r2SCAN+rVV10//rev-vdW-DF2 predicts that the reaction MoO2I2* + B* → MoO2I* + BI* on Mo(321) precovered with 16.2 B per nm² (1.11 nm² cell) (remark: the same calculation in rev-vdW-DF2 missed its lab check on clean surfaces' barriers; the search may have missed a lower arrangement of the layer; the clean surface's value is doubtful) has a change in apparent activation energy relative to the clean surface, both measured from the gas phase of 4.52 eV.
RPBE//rev-vdW-DF2 gives the reaction N2H4* → 2 NH2* on Ru(10-15) precovered with 1.2 dmpd per nm² (1.69 nm² cell, dmpd: 2,4-dimethylpentadienyl) (remark: the clean surface's cell may differ in width) a change in apparent activation energy relative to the clean surface, both measured from the gas phase of 0.51 eV.